Calculated properties

formula  symmetry  case  functional  quadrupole coupling eQVzz/h of ³³S [MHz]  field-gradient asymmetry η  net spin on the atom (in its Voronoi cell) [electrons]  net p spin on the atom (in its PAW sphere) [electrons]
diamond cubic Si  Fd-3m  S on Si's site next to a vacancy of Si, charge +1, spin 1/2, about Cs symmetry, nucleus: S with 3 Si at 2.31 to 2.32 Å, part of the defect, 4.03 Å from the atom with the most spin  HSE06  23.2  0.01  0.008  0.002